DFT results

compound	functional	remark	upper limit to log10 of the reaction efficiency k/k_coll at 100 °C (high-pressure limit)	upper limit to log10 of the reaction efficiency k/k_coll at 200 °C (high-pressure limit)	upper limit to log10 of the reaction efficiency k/k_coll at 300 °C (high-pressure limit)	upper limit to log10 of the reaction efficiency k/k_coll at 400 °C (high-pressure limit)
the gas-phase ligand exchange Cu(P(CH3)3)Cp + AlCl3 → Cu(P(CH3)3)Cl + AlCpCl2	collision-limit rate theory on ωB97M-V//ωB97X-D3(BJ)	not checked against measurements; no saddle was found, and the real rate may be far lower; the pair may be trapped as a complex	-0.2	-0.2	-0.2	-0.2
protonolysis reaction ScH2Cl(g) + H2(g) → ScH3(g) + HCl(g)	collision-limit rate theory on ωB97M-V//ωB97X-D3(BJ)	this method missed its lab check on rates; no saddle was found, and the real rate may be far lower	-30.2	-23.9	-19.7	-16.8